Calculated properties

According to HSE06@PBE, the SC16 AlAs (001) surface (13.9 Å thin film) has a computed bandgap of 1.73 eV. Experiment gives bulk AlAs (F-43m) a band gap of 2.16 eV (approximate).
According to DFT-PBEsol, the (10-10) surface of W2Ni3Si [P63/mmc] (12.3 Å film) has a computed bandgap of 0.00 eV.
According to PBE+D3(BJ), MoSeTe [Pm, monoclinic] has a computed bandgap of 0.72 eV.
At the MS2 level, InGa3Se4 [Cm] shows a computed bandgap of 1.13 eV.